Simulation summary

## trigonal SnInCuPtIrHf₃Sb (space group P3m1)
r²SCAN results
ΔEf: -0.8 eV atom⁻¹

## LiRhP2O7 (space group P21)
r2SCAN+D4 results
calculated minimum direct band gap: 2.06 eV

## hexagonal Ga₂PdLa₆ (10-11) surface (space group P-62m)
r²SCAN results
surface energy: 0.9 J m-2

## trigonal In₃Ni (space group P-3m1)
r²SCAN results
density ρ: 7.75 g cm⁻³
energy relative to competing phases: 17 meV/atom
cohesive energy of the solid: 3.10 eV atom⁻¹
density of states at the Fermi level: 0.45 per eV per atom

## Mg6Zn7SnTe7Se7 (space group R3), (12-38) surface
r²SCAN results
surface energy: 0.3 J m-2

## tetragonal Ir₅FeMg₂B₂ (space group P4/mbm)
r²SCAN results
net spin moment: 0.0 μB per atom

## TaPd10Cu4 (space group C2/m), (001) surface, slab: large
r²SCAN results
adsorption energy E_ads of O at the r2SCAN level: 1.51 eV
OH adsorption energy using the regularized-restored SCAN (r²SCAN) functional: 0.64 eV
atomic oxygen adsorption energy minus OH adsorption energy from the r²SCAN meta-GGA: 0.86 eV

## trigonal potassium aluminum tungstate (KAlW₂O₈) (space group P-3m1)
r²SCAN results
density ρ: 4.96 g cm⁻³
energy relative to competing phases: 11 meV/atom
cohesive energy of the solid: 6.15 eV atom⁻¹

## orthorhombic Be₅Ge₂Si₃N₁₀ (space group Pna2₁)
TASK results
calculated energy difference ΔEg between the smallest direct and fundamental band gaps in TASK: 0.00 eV

## Nb5WOs2 (space group P3121), (01-11) surface
r²SCAN results
surface energy: 3.0 J m-2

## triclinic TcTa₃ThY₁₁O₂₈ (space group P1)
r²SCAN results
modulus of rigidity (G): 86 GPa
Young's modulus: 217 GPa

## orthorhombic Al₃AgAsPS₂ (space group Pmc2₁)
r²SCAN results
bulk modulus B: 74 GPa

## tetragonal BeHgO₂ (space group I-4m2)
r2SCAN+rVV10 results
density ρ: 8.42 g cm⁻³
energy relative to competing phases: 269 meV/atom
cohesive energy of the solid: 4.05 eV atom⁻¹

## Pb4SiS5 (space group P1)
r²SCAN results
density ρ: 6.15 g cm⁻³
energy relative to competing phases: 127 meV/atom
cohesive energy of the solid: 3.59 eV atom⁻¹

## monoclinic CuYO₃ (space group C2)
r2SCAN+U results
remark: the magnetic order is undecided
maximum local moment m_max: 0.30 μB
saturation magnetization: 0.02 T
absolute DOS spin polarization at EF: 54 %

## rhombohedral Ni₂CuS₃ (space group R3m)
r²SCAN results
volume per atom: 15 Å3/atom